First-principles data

When Y$_2$InAlC (P4/mmm) is calculated with r2SCAN, the electrons per atom (filled shells, Y 4d) is 2.0, the band centre from the Fermi level (filled shells, Y 4d) is -2.50 eV, the electrons per atom (filled shells, In 5s) is 1.1, the band centre from the Fermi level (filled shells, In 5s) is -5.81 eV, the electrons per atom (filled shells, In 5p) is 2.4 and the band centre from the Fermi level (filled shells, In 5p) is -1.79 eV.
When Y(OH)Se (P2$_1$/m) is calculated with r2SCAN, the electrons per atom (filled shells, Se 4p) is 4.8 and the band centre from the valence band top (filled shells, Se 4p) is -1.61 eV.